Simulation summary

Si3Ge (P-4m2) with P on 12.5% of the Ge sites (1.5×10²¹ cm⁻³), ordered alloy, periodic array of neutral dopants, at the undoped r2SCAN lattice, no spin-orbit coupling | TASK on r²SCAN geometries (remark: not checked against measurements; the sampled k-points may miss some valleys) | Fermi level position with respect to the conduction band edge (E_F − E_c): 0.612 eV
R3m InGaZnO4 with 2.78% of the O atoms replaced by H (1.4×10²¹ cm⁻³), crystal with Ga and Zn in separate layers, periodic array of neutral dopants, site beside 1 Ga and 3 Zn, at the undoped r2SCAN lattice, site symmetry m, no spin-orbit coupling | TASK on r²SCAN geometries (remark: not checked against measurements) | Fermi level position with respect to the conduction band edge (E_F − E_c): 1.064 eV
β-Ga2O3 (C2/m) with 4.17% Sn occupancy of the Ga sublattice (N_Sn = 1.6×10²¹ cm⁻³), uncharged dopants in a regular array, each next to 6 oxygen atoms, r2SCAN lattice as before doping, mirror-only site symmetry, SOC ignored | LAK on r²SCAN geometries (remark: not checked against measurements; the Fermi level is uncertain) | Fermi level position with respect to the conduction band edge (E_F − E_c): 1.328 eV
InGaZnO4:Zr (R3m) at a doping concentration of 4.9×10²⁰ cm⁻³ (4% of Ga replaced), crystal with separate Ga and Zn layers, neutral dopants in a periodic supercell, undoped r2SCAN lattice parameters, without SOC | r²SCAN (remark: not checked against measurements) | Fermi energy measured from the bottom of the conduction band for rigid filling of the undoped host bands with as many electrons: 0.788 eV | DOS at the Fermi level in the rigid-band approximation (undoped host, same electron density): 1.1e+21 per eV per cm³
hydrogen-doped In2O3 (Ia-3) with [H_O] = 1.9×10²¹ cm⁻³ (4.17% of that sublattice), periodic neutral impurities, r2SCAN lattice of the undoped host, spin-orbit coupling neglected | TASK on r²SCAN geometries (remark: not checked against measurements; the Fermi level is uncertain) | Fermi level position with respect to the conduction band edge (E_F − E_c): 1.188 eV
InGaZnO4:Al (R3m) at a doping concentration of 4.9×10²⁰ cm⁻³ (4% of Zn replaced), crystal with separate Ga and Zn layers, neutral dopants in a periodic supercell, undoped r2SCAN lattice parameters, without SOC | r²SCAN (remark: not checked against measurements) | Fermi energy measured from the bottom of the conduction band for rigid filling of the undoped host bands with as many electrons: 0.788 eV | DOS at the Fermi level in the rigid-band approximation (undoped host, same electron density): 1.1e+21 per eV per cm³
ZnO (P63mc) with Ga on 2.08% of the Zn sites (8.8×10²⁰ cm⁻³), periodic array of neutral dopants, at the undoped r2SCAN lattice, no spin-orbit coupling | HSE06 on r²SCAN geometries (remark: not checked against measurements) | E_F − E_CBM of the pure host at equal electron concentration with a homogeneous compensating background charge: 1.038 eV
Ge (Fd-3m) with P on 0.781% of the Ge sites (3.4×10²⁰ cm⁻³), periodic array of neutral dopants, at the undoped r2SCAN lattice, no spin-orbit coupling, conduction band edge taken at L | r²SCAN (remark: not checked against measurements) | Fermi energy measured from the bottom of the conduction band for rigid filling of the undoped host bands with as many electrons: 0.291 eV | DOS at the Fermi level in the rigid-band approximation (undoped host, same electron density): 1.9e+21 per eV per cm³
In2O3 (Ia-3) with Ge on 6.25% of the In sites (1.9×10²¹ cm⁻³), periodic array of neutral dopants, site beside 6 O, at the undoped r2SCAN lattice, site symmetry -3, no spin-orbit coupling | LAK on r²SCAN geometries (remark: not checked against measurements; another form is close in energy, and other methods may prefer it) | Fermi level position with respect to the conduction band edge (E_F − E_c): 1.673 eV
c-Si (Fd-3m) at a substitutional As doping level of 3.9×10²⁰ cm⁻³ (atomic fraction 0.781%), periodic neutral impurities, r2SCAN lattice of the undoped host, spin-orbit coupling neglected | r²SCAN (remark: not checked against measurements) | Fermi energy measured from the bottom of the conduction band for rigid filling of the undoped host bands with as many electrons: 0.163 eV | DOS at the Fermi level in the rigid-band approximation (undoped host, same electron density): 4.4e+21 per eV per cm³
chlorine-doped In2O3 (Ia-3) with [Cl_O] = 1.9×10²¹ cm⁻³ (4.17% of that sublattice), periodic neutral impurities, r2SCAN lattice of the undoped host, spin-orbit coupling neglected | r²SCAN (remark: not checked against measurements) | E_F − E_CBM of the pure host at equal electron concentration with a homogeneous compensating background charge: 1.702 eV
oxygen-doped P6₃mc GaN with 1.39% substitution on the nitrogen sublattice (6.1×10²⁰ dopant atoms/cm³), periodic neutral impurities, r2SCAN lattice of the undoped host, spin-orbit coupling neglected | TASK on r²SCAN geometries (remark: not checked against measurements) | E_F − E_CBM of the pure host at equal electron concentration with a homogeneous compensating background charge: 0.947 eV
c-Si (Fd-3m) at a substitutional Bi doping level of 3.9×10²⁰ cm⁻³ (atomic fraction 0.781%), periodic neutral impurities, r2SCAN lattice of the undoped host, spin-orbit coupling neglected | LAK on r²SCAN geometries (remark: not checked against measurements) | Fermi energy measured from the bottom of the conduction band for rigid filling of the undoped host bands with as many electrons: 0.158 eV | DOS at the Fermi level in the rigid-band approximation (undoped host, same electron density): 4.2e+21 per eV per cm³
Si3Ge (P-4m2) at a substitutional As doping level of 1.5×10²¹/cm³ (4.17% of Si positions), ordered alloy, periodic array of neutral dopants, site beside 2 Si and 2 Ge, at the undoped r2SCAN lattice, site symmetry mm2, no spin-orbit coupling | LAK on r²SCAN geometries (remark: not checked against measurements; another form is close in energy, and other methods may prefer it; the sampled k-points may miss some valleys) | Fermi level position with respect to the conduction band edge (E_F − E_c): 0.442 eV
R3m InGaZnO4 with 11.1% of the In atoms replaced by Ge (1.4×10²¹ cm⁻³), crystal with separate Ga and Zn layers, neutral dopants in a periodic supercell, undoped r2SCAN lattice parameters, without SOC | r²SCAN (remark: not checked against measurements) | Fermi energy measured from the bottom of the conduction band for rigid filling of the undoped host bands with as many electrons: 1.338 eV | DOS at the Fermi level in the rigid-band approximation (undoped host, same electron density): 2.1e+21 per eV per cm³
β-Ga2O3 (C2/m) with Hf on 2.5% of the Ga sites (9.5×10²⁰ cm⁻³), periodic array of neutral dopants, site beside 6 O, at the undoped r2SCAN lattice, no spin-orbit coupling | LAK on r²SCAN geometries (remark: not checked against measurements) | E_F − E_CBM of the pure host at equal electron concentration with a homogeneous compensating background charge: 1.026 eV